{"formula": "AlPt4Ti4Ge3", "sg": "P-43m", "xc": "DFT (r2SCAN)", "E_f [eV per atom]": -1.0}
{"formula": "ScCu2YO4", "sg": "R-3m", "xc": "DFT (r2SCAN)", "E_f [eV per atom]": -2.6}
{"formula": "BiSbO2S", "sg": "Cmc21", "xc": "DFT (r2SCAN)", "E_f [eV per atom]": -1.0}
{"formula": "HfDy16CaSe7S20", "sg": "Cm", "xc": "DFT (r2SCAN)", "E_f [eV per atom]": -2.3}